Calculated properties

At the r2SCAN+rVV10 level, a surface Ga atom (bonded to 3 O, and to F of the adsorbate; 0.1 Å above the adsorbate-free surface's top heavy atom) beside reacted MoF6 (split into F4Mo (on Ga and O) and 2 × F (on Ga)) on bare β-Ga2O3(010) (coverage 0.73 per nm²) (remark: the surface is metastable, as it has a lower form; other products may be lower) shows a smallest bonded Ga–O distance of 1.76 Å, a longest Ga–O bond of 1.94 Å and a Ga(surface)-F(adsorbate) bond distance of 1.76 Å.